Computed values

Compound & Symmetry & Case & Functional & Remark & Result & lab value \\
\hline
CdHgCl4 & C2/m & - & r²SCAN+D3(BJ) & - & shear modulus (Hill average) 8.31 GPa; Young's modulus (Hill average) 22.19 GPa & - \\
ZrW3O8 & P-4m2, tetragonal & - & PET-OMat-S (machine-learned potential) & doubtful: it relaxed to a cell whose proportions differ from the given one's by over 8% & shear modulus (Hill average) 45.34 GPa; Young's modulus (Hill average) 124.8 GPa; elastic constant C11 360.5 GPa; elastic constant C12 117.7 GPa; elastic constant C13 100.9 GPa; elastic constant C33 213.7 GPa & - \\
trigonal Te & P3221 & - & LDA & doubtful & shear modulus (Hill average) 26.34 GPa; Young's modulus (Hill average) 65.21 GPa; elastic constant C11 61.50 GPa; elastic constant C12 15.05 GPa; elastic constant C13 37.96 GPa; elastic constant C33 97.54 GPa & shear modulus = 15.5 GPa (trigonal, polycrystal, 293 K), Young's modulus = 42 GPa (hexagonal), C11 = 33 GPa (single crystal), C12 = 9.1 GPa (single crystal), C13 = 24.9 GPa (single crystal), C33 = 72.2 GPa (single crystal, 295 K, sound velocity) \\
Sn3Si5 & P3m1, trigonal & - & PET-OMat-S (machine-learned potential) & - & shear modulus (Hill average) 28.74 GPa; Young's modulus (Hill average) 73.81 GPa; elastic constant C11 91.49 GPa; elastic constant C12 36.27 GPa; elastic constant C13 35.97 GPa; elastic constant C33 116.5 GPa & - \\
CsKTe & F-43m, cubic & on the lattice of CsKSe & LDA & - & shear modulus (Hill average) 1.10 GPa; Young's modulus (Hill average) 3.26 GPa; elastic constant C11 34.52 GPa; elastic constant C12 27.85 GPa; elastic constant C44 0.40 GPa & - \\
Mg3ZnO4 & P4/mmm, tetragonal & - & rigid-ion Morse (force field) & - & shear modulus (Hill average) 103.5 GPa; Young's modulus (Hill average) 258.8 GPa; energy relative to the Pm-3m structure -0.59 meV/atom & - \\
Sc2GaAlO6 & R3, rhombohedral & - & PBEsol & - & shear modulus (Hill average) 87.49 GPa; Young's modulus (Hill average) 227.4 GPa; elastic constant C11 353.0 GPa; elastic constant C12 176.1 GPa; elastic constant C13 109.4 GPa & - \\
CoCu3 & Pmmm, orthorhombic & - & SevenNet-l3i5 (machine-learned potential) & - & shear modulus (Hill average) 57.30 GPa; Young's modulus (Hill average) 156.3 GPa; Poisson's ratio (Hill average) 0.364; longitudinal speed of sound in a polycrystal 5.472 km/s; transverse speed of sound in a polycrystal 2.533 km/s; elastic Debye temperature 375.2 K & - \\
Be3Zn3SSe5 & P3m1, trigonal & - & PET-OMAD-S (machine-learned potential) & - & shear modulus (Hill average) 37.57 GPa; Young's modulus (Hill average) 95.82 GPa; elastic constant C11 120.8 GPa; elastic constant C12 48.24 GPa; elastic constant C13 37.29 GPa; elastic constant C33 153.4 GPa & - \\
ZnSiN2 & R3m, rhombohedral & - & PET-OMAD-S (machine-learned potential) & - & shear modulus (Hill average) 92.04 GPa; Young's modulus (Hill average) 236.2 GPa; elastic constant C11 327.4 GPa; elastic constant C12 112.9 GPa; elastic constant C13 97.47 GPa; elastic constant C33 363.5 GPa & - \\
Ga4Se3Te3 & C2, monoclinic & - & PET-OMAD-S (machine-learned potential) & - & shear modulus (Hill average) 17.69 GPa; Young's modulus (Hill average) 43.03 GPa; Poisson's ratio (Hill average) 0.216; longitudinal speed of sound in a polycrystal 3.008 km/s; transverse speed of sound in a polycrystal 1.810 km/s; elastic Debye temperature 197.2 K & - \\
ZnHgSeTe & Pmm2, orthorhombic & - & Stillinger-Weber (force field) & - & shear modulus (Hill average) 20.52 GPa; Young's modulus (Hill average) 54.87 GPa; Poisson's ratio (Hill average) 0.337; longitudinal speed of sound in a polycrystal 3.451 km/s; transverse speed of sound in a polycrystal 1.712 km/s; elastic Debye temperature 188.3 K & - \\
Mn2PtGa & Pmmm, orthorhombic & - & MACE-MPA-0 (machine-learned potential) & - & shear modulus (Hill average) 63.39 GPa; Young's modulus (Hill average) 163.5 GPa; Poisson's ratio (Hill average) 0.289; longitudinal speed of sound in a polycrystal 4.437 km/s; transverse speed of sound in a polycrystal 2.415 km/s; elastic Debye temperature 330.3 K & - \\
TaW2Nb2 & I4/mmm, tetragonal & - & MACE-MPA-0 (machine-learned potential) & - & shear modulus (Hill average) 66.91 GPa; Young's modulus (Hill average) 184.4 GPa; elastic constant C11 423.3 GPa; elastic constant C12 167.2 GPa; elastic constant C13 164.3 GPa; elastic constant C33 426.5 GPa & - \\
Zn5S3Se2 & I-4m2, tetragonal & - & PET-OMat-S (machine-learned potential) & - & shear modulus (Hill average) 30.65 GPa; Young's modulus (Hill average) 79.18 GPa; elastic constant C11 112.4 GPa; elastic constant C12 27.24 GPa; elastic constant C13 50.41 GPa; elastic constant C33 88.73 GPa & - \\
Sr2ScTaO6 & P4/mmm, tetragonal & - & PET-OMAD-S (machine-learned potential) & - & shear modulus (Hill average) 88.06 GPa; Young's modulus (Hill average) 222.6 GPa; elastic constant C11 345.1 GPa; elastic constant C12 73.94 GPa; elastic constant C13 71.17 GPa; elastic constant C33 296.2 GPa & - \\